interstitial O near the interface of SiO2 on 4H-SiC(11-20), 0.6 Å into the amorphous SiO2 from interface 1, bonded to 2 Si at charge +2, bonded to 2 Si at charge -2 | HSE06 (remark: one site in one model; the defect moves or rebonds away from this site; this method missed its lab check) | (+2/0) charge transition level above the VBM of 4H-SiC: 1.02 eV | ε(+2/0) relative to the conduction band minimum of 4H-SiC, measured downward: 2.11 eV | ε(+2/0) − E_VBM, a-SiO2: 3.42 eV | CTL (+2/0) depth below the a-SiO2 CBM: 4.05 eV